LDA (VWN) run on bcc Mg finished: density of states within about 0.4 eV of the Fermi level = 0.429 states/eV per atom
DFT (PBE) run on Ti5C2N3 in C2/m, O substitutional on C (OC), on 1 of 6 sublattice sites finished: density of states within about 0.4 eV of the Fermi level = 0.357 states/eV per atom